When a V_{O}-Ge_{Si} pair in alpha-quartz silica (spin state with total moment 0 μB for defect charge 0 and 1 μB for defect charge -1) is calculated with DD-r²SCAN (remark: the same atoms are lower as another defect; from an extrapolated curve; such barriers missed their lab check, and real ones can be far lower), the classical electron trapping barrier from configuration-coordinate potential energy curves, defect charge 0 before capture is 0.03 eV and the Marcus activation energy for electron capture by the defect in charge state 0 is 0.02 eV.
When a H_{i}-F_{i} pair in gallium nitride (spin state with total moment 1 μB for defect charge +1 and 0 μB for defect charge 0, metastable form of the defect at charge 0) is calculated with r2SCAN meta-GGA (remark: the same atoms are lower as another defect; one charge would lose its carrier to a band; such barriers missed their lab check, and real ones can be far lower), the classical electron trapping barrier from configuration-coordinate potential energy curves, defect charge +1 before capture is 0.17 eV.
When a N_{O} center in HZO (Pc) (O site, CN = 2 Hf + 1 Zr, ⟨d⟩ = 2.11 Å, M = 1 μB (q = +2) and 0 μB (q = +1), metastable geometry for q = +1) is calculated with r2SCAN meta-GGA (remark: the host also self-traps holes; from an extrapolated curve; such barriers missed their lab check, and real ones can be far lower), the ΔEb for hole capture, q = +1 (classical, from potential energy curves along the configuration coordinate) is 0.01 eV.
When a Bi_{Ti} center in anatase (titanium dioxide) (spin state with total moment 1 μB for defect charge 0 and 0 μB for defect charge -1) is calculated with HISS (remark: one charge is never the lowest (negative U); the host also self-traps holes; such barriers missed their lab check, and real ones can be far lower), the ΔEb for hole capture, q = -1 (classical, from potential energy curves along the configuration coordinate) is 1.07 eV and the Marcus-theory energy barrier to hole capture, initial charge -1 is 0.85 eV.
When a Mo_{Ga} center in β-gallium oxide (on Ga bonded to 6 O at 2.00 Å on average, magnetization 0 μB per cell at charge +3 and 1 μB per cell at charge +2, not the lowest-energy form at charge +3) is calculated with HISS (remark: the host also self-traps holes; such barriers missed their lab check, and real ones can be far lower), the ΔEb for hole capture, q = +2 (classical, from potential energy curves along the configuration coordinate) is 0.01 eV and the Marcus-theory energy barrier to hole capture, initial charge +2 is 0.01 eV.
When an As_{O} center in monoclinic zirconia (P2_1/c) (O site surrounded by 4 Zr atoms averaging 2.21 Å away, m_tot(q = +4) = 1 μB, m_tot(q = +3) = 0 μB) is calculated with r2SCAN meta-GGA (remark: it has rearranged away from the named sites; one charge is never the lowest (negative U); such barriers missed their lab check, and real ones can be far lower), the classical electron trapping barrier from configuration-coordinate potential energy curves, defect charge +4 before capture is 1.81 eV and the Marcus activation energy for electron capture by the defect in charge state +4 is 1.81 eV.
We ran HISS on W on Hf's site next to a vacancy of Hf in monoclinic HfO2 (P21/c) (net spin 1 μB at charge -1 and 0 μB at charge -2) (remark: one charge is never the lowest (negative U); the host also self-traps holes; from an extrapolated curve; such barriers missed their lab check, and real ones can be far lower) and found that its ΔEb for hole capture, q = -2 (classical, from potential energy curves along the configuration coordinate) is 0.04 eV.
We ran r2SCAN meta-GGA on a Zn_{Cu} center in cuprite cuprous oxide (spin state with total moment 0 μB for defect charge +1 and 1 μB for defect charge 0) (remark: one vibration describes it poorly; such barriers missed their lab check, and real ones can be far lower) and found that its ΔEb for hole capture, q = 0 (classical, from potential energy curves along the configuration coordinate) is 0.35 eV and its Marcus-theory energy barrier to hole capture, initial charge 0 is 0.18 eV.
We ran DD-r²SCAN on a N_{O} center in zircon-type ZrSiO4 (spin state with total moment 0 μB for defect charge +1 and 1 μB for defect charge 0) (remark: one charge is never the lowest (negative U); the same atoms are lower as another defect; a lower electronic state was found; the carrier changes its orbital on the way; one vibration describes it poorly; such barriers missed their lab check, and real ones can be far lower) and found that its ΔEb for hole capture, q = 0 (classical, from potential energy curves along the configuration coordinate) is 0.11 eV.
When interstitial H in θ-Al2O3 (C2/m) (net spin 0 μB at charge +1 and 1 μB at charge 0) is calculated with HISS (remark: one charge is never the lowest (negative U); the carrier changes its orbital on the way; such barriers missed their lab check, and real ones can be far lower), the ΔEb for hole capture, q = 0 (classical, from potential energy curves along the configuration coordinate) is 0.22 eV.
We ran DD-r²SCAN on a P_{O} center in zinc oxide (spin state with total moment 0 μB for defect charge +5 and 1 μB for defect charge +4, metastable form of the defect at charge +5) (remark: it has rearranged away from the named sites; the same atoms are lower as another defect; one charge is never the lowest (negative U); an unsure charge correction; from an extrapolated curve; such barriers missed their lab check, and real ones can be far lower) and found that its classical electron trapping barrier from configuration-coordinate potential energy curves, defect charge +5 before capture is 0.06 eV, its Marcus activation energy for electron capture by the defect in charge state +5 is 0.04 eV and its Marcus-theory energy barrier to hole capture, initial charge +4 is 0.04 eV.
We ran HISS on a Si_{Ga}-N_{O} pair in IGZO (P2/m) (ordered cations, at the O site with nearest neighbours 2 Ga + 2 Zn (d_avg = 2.03 Å), spin moment 1 μB in the +1 charge state and 0 μB in the 0 charge state) (remark: such barriers missed their lab check, and real ones can be far lower) and found that its classical electron trapping barrier from configuration-coordinate potential energy curves, defect charge +1 before capture is 0.06 eV, its Marcus activation energy for electron capture by the defect in charge state +1 is 0.05 eV, its ΔEb for hole capture, q = 0 (classical, from potential energy curves along the configuration coordinate) is 0.18 eV and its Marcus-theory energy barrier to hole capture, initial charge 0 is 0.12 eV.
When C on N's site next to a vacancy of Al in wurtzite AlN (P63mc) (net spin 1 μB at charge -1 and 0 μB at charge -2) is calculated with HISS (remark: one charge is never the lowest (negative U); from an extrapolated curve; such barriers missed their lab check, and real ones can be far lower), the ΔEb for hole capture, q = -2 (classical, from potential energy curves along the configuration coordinate) is 1.55 eV.
When an Ag_{Ge} center in tetragonal germanium dioxide (spin state with total moment 1 μB for defect charge 0 and 2 μB for defect charge -1) is calculated with r2SCAN meta-GGA (remark: from an extrapolated curve; such barriers missed their lab check, and real ones can be far lower), the ΔEb for hole capture, q = -1 (classical, from potential energy curves along the configuration coordinate) is 0.01 eV.
When a C_{i}-Sb_{Si} pair in silicon (spin state with total moment 1 μB for defect charge 0 and 0 μB for defect charge -1) is calculated with r2SCAN meta-GGA (remark: one charge would lose its carrier to a band; such barriers missed their lab check, and real ones can be far lower), the classical electron trapping barrier from configuration-coordinate potential energy curves, defect charge 0 before capture is 0.05 eV, the Marcus activation energy for electron capture by the defect in charge state 0 is 0.04 eV and the Marcus-theory energy barrier to hole capture, initial charge -1 is 0.79 eV.
When a Ge_{Zn} center in zinc selenide (spin state with total moment 0 μB for defect charge +2 and 1 μB for defect charge +1) is calculated with DD-r²SCAN (remark: from an extrapolated curve; such barriers missed their lab check, and real ones can be far lower), the classical electron trapping barrier from configuration-coordinate potential energy curves, defect charge +2 before capture is 0.45 eV.
When a Cu_{In} center in indium phosphide (spin state with total moment 1 μB for defect charge -1 and 0 μB for defect charge -2) is calculated with HSE06 hybrid DFT (remark: such barriers missed their lab check, and real ones can be far lower), the classical electron trapping barrier from configuration-coordinate potential energy curves, defect charge -1 before capture is 0.55 eV, the Marcus activation energy for electron capture by the defect in charge state -1 is 0.61 eV and the Marcus-theory energy barrier to hole capture, initial charge -2 is 0.59 eV.
We ran DD-r²SCAN on Cu on Si's site in zinc-blende SiGe (F-43m) (an ordered alloy, net spin 0 μB at charge -1 and 1 μB at charge -2) (remark: the spin is unsure; such barriers missed their lab check, and real ones can be far lower) and found that its classical electron trapping barrier from configuration-coordinate potential energy curves, defect charge -1 before capture is 0.42 eV, its Marcus activation energy for electron capture by the defect in charge state -1 is 0.41 eV and its Marcus-theory energy barrier to hole capture, initial charge -2 is 1.28 eV.
We ran HSE06 hybrid DFT on Tc on In's site in bixbyite In2O3 (Ia-3) (on the In site with 6 O neighbours at a mean 2.18 Å, net spin 2 μB at charge +2 and 3 μB at charge +1, in a metastable form at charge +2) (remark: such barriers missed their lab check, and real ones can be far lower) and found that its classical electron trapping barrier from configuration-coordinate potential energy curves, defect charge +2 before capture is 0.16 eV and its Marcus activation energy for electron capture by the defect in charge state +2 is 0.19 eV.
We ran HISS on a V_{Ge}-Si_{Ge} pair in germanium (spin state with total moment 0 μB for defect charge 0 and 1 μB for defect charge -1, metastable form of the defect at charge -1) (remark: the spin is unsure; a lower electronic state was found; the pair isn't bound at some charges; from an extrapolated curve; such barriers missed their lab check, and real ones can be far lower) and found that its classical electron trapping barrier from configuration-coordinate potential energy curves, defect charge 0 before capture is 0.91 eV and its ΔEb for hole capture, q = -1 (classical, from potential energy curves along the configuration coordinate) is 0.07 eV.
When Ge on Si's site next to S on C's site in 4H-SiC (P63mc) (on the hexagonal site of C and the hexagonal site of Si, net spin 1 μB at charge +1 and 0 μB at charge 0) is calculated with DD-r²SCAN (remark: the pair isn't bound at some charges; such barriers missed their lab check, and real ones can be far lower), the classical electron trapping barrier from configuration-coordinate potential energy curves, defect charge +1 before capture is 0.03 eV and the Marcus activation energy for electron capture by the defect in charge state +1 is 0.00 eV.
When a Pd_{Ga} center in gallium phosphide (spin state with total moment 1 μB for defect charge -2 and 0 μB for defect charge -3) is calculated with HISS (remark: such barriers missed their lab check, and real ones can be far lower), the classical electron trapping barrier from configuration-coordinate potential energy curves, defect charge -2 before capture is 0.00 eV and the Marcus activation energy for electron capture by the defect in charge state -2 is 0.00 eV.
We ran r2SCAN meta-GGA on a Mn_{Al} center in rhombohedral perovskite lanthanum aluminate (spin state with total moment 4 μB for defect charge 0 and 5 μB for defect charge -1) (remark: such barriers missed their lab check, and real ones can be far lower) and found that its classical electron trapping barrier from configuration-coordinate potential energy curves, defect charge 0 before capture is 0.00 eV, its Marcus activation energy for electron capture by the defect in charge state 0 is 0.00 eV and its Marcus-theory energy barrier to hole capture, initial charge -1 is 0.69 eV.
When a Sn_{La} center in A-lanthanum oxide (spin state with total moment 1 μB for defect charge -2 and 0 μB for defect charge -3) is calculated with DD-r²SCAN (remark: one charge is never the lowest (negative U); the same atoms are lower as another defect; such barriers missed their lab check, and real ones can be far lower), the classical electron trapping barrier from configuration-coordinate potential energy curves, defect charge -2 before capture is 0.02 eV and the Marcus activation energy for electron capture by the defect in charge state -2 is 0.02 eV.
When a B_{i} center in boron nitride (F-43m) (spin state with total moment 1 μB for defect charge +2 and 0 μB for defect charge +1) is calculated with DD-r²SCAN (remark: one charge is never the lowest (negative U); one vibration describes it poorly; such barriers missed their lab check, and real ones can be far lower), the ΔEb for hole capture, q = +1 (classical, from potential energy curves along the configuration coordinate) is 0.11 eV.
We ran HSE06 hybrid DFT on a F_{O} center in disilicon dinitride oxide (Cmc2_1) (spin state with total moment 0 μB for defect charge +1 and 1 μB for defect charge 0) (remark: one charge is never the lowest (negative U); one vibration describes it poorly; from an extrapolated curve; such barriers missed their lab check, and real ones can be far lower) and found that its classical electron trapping barrier from configuration-coordinate potential energy curves, defect charge +1 before capture is 0.21 eV, its Marcus activation energy for electron capture by the defect in charge state +1 is 0.06 eV and its Marcus-theory energy barrier to hole capture, initial charge 0 is 0.22 eV.
When Re on Ti's site in tetragonal SrTiO3 (I4/mcm) (net spin 2 μB at charge +1 and 3 μB at charge 0) is calculated with r2SCAN meta-GGA (remark: the carrier changes its orbital on the way; depends on the cell's size; may include a distortion of the host itself; such barriers missed their lab check, and real ones can be far lower), the classical electron trapping barrier from configuration-coordinate potential energy curves, defect charge +1 before capture is 0.02 eV, the Marcus activation energy for electron capture by the defect in charge state +1 is 0.02 eV and the Marcus-theory energy barrier to hole capture, initial charge 0 is 0.52 eV.
We ran DD-r²SCAN on a Fe_{Y} center in cubic yttrium oxide (Y site surrounded by 6 O atoms averaging 2.28 Å away, m_tot(q = +2) = 3 μB, m_tot(q = +1) = 4 μB) (remark: the host also self-traps holes; such barriers missed their lab check, and real ones can be far lower) and found that its ΔEb for hole capture, q = +1 (classical, from potential energy curves along the configuration coordinate) is 0.00 eV and its Marcus-theory energy barrier to hole capture, initial charge +1 is 0.00 eV.
We ran DD-r²SCAN on a Ge_{Si}-C_{Si} pair in β-silicon nitride (spin state with total moment 0 μB for defect charge -2 and 1 μB for defect charge -3, metastable form of the defect at charge -2) (remark: one charge is never the lowest (negative U); one vibration describes it poorly; the carrier changes its orbital on the way; from an extrapolated curve; such barriers missed their lab check, and real ones can be far lower) and found that its classical electron trapping barrier from configuration-coordinate potential energy curves, defect charge -2 before capture is 0.67 eV.